Calculated properties

r2SCAN+U predicts that Mo7Nb8AsO32 [Fmm2, no. 42] has a heat of formation of -2.5 eV atom⁻¹. r2SCAN+rVV10 predicts that MoSc2O6 [P321, no. 150] has a heat of formation of -3.1 eV atom⁻¹. DFT-r2SCAN predicts that CaIrF6 [R-3] has a K_0 of 15 GPa. the study of a defect (r2SCAN, against HSE06's band edges, with one trapped carrier's self-interaction removed) gives a tin-for-selenium substitution in ordered Mg0.5Zn0.5Se0.5S0.5 [P3m1, no. 156] a formation energy of the defect with the Fermi level at mid-gap, under growth conditions that favour it of 2.69 eV. DFT-r2SCAN gives W3V8Ti(01-11) [P3m1, no. 156] a surface energy per unit area of 3.1 J m⁻². PBE0 gives Zn7Hf8VF48 [R-3] a V/N of 16 Å3/atom. r2SCAN+rVV10 predicts that scheelite-type BiLiF4(101) has a surface energy per unit area of 0.6 J m⁻². DFT-r2SCAN gives Ga3Ni12Hf(114) [P4/mmm, no. 123] a vacuum work function of 4.8 eV. DFT-r2SCAN gives MgCaO2(102) [Pnma, no. 62] a valence band maximum below the vacuum level of 4.0 eV. DFT-r2SCAN predicts that Ti6CuN4 [R-3m, no. 166] has a total magnetic moment per atom of 0.0 Bohr magnetons per atom. r2SCAN+U predicts that Cr4K2O13 [Pc, no. 7] has a heat of formation of -1.8 eV atom⁻¹. DFT-r2SCAN gives WNb2 [Fmmm, no. 69] (no spin) a computed band gap of 0.0 eV. DFT-r2SCAN gives Be3Ni [I4/mmm, no. 139] an E_form of the lowest-energy stoichiometric antisite pair of 1.02 eV. DFT-HSE06 predicts that ordered ZnGe0.5Si0.5P2 [I-4, no. 82] has a computed band gap of 1.9 eV. revTPSS gives Sc8FeCu2 [C2/m] a heat of formation of -0.1 eV atom⁻¹. DFT-HSE06 predicts that W8GaSc7Sr16O48 [P-1, no. 2] has a largest atomic magnetic moment of 0.39 Bohr magnetons, a μ_0M_s of 0.00 T and an energy by which FM order is favored over the best competing order of -2 meV per magnetic atom.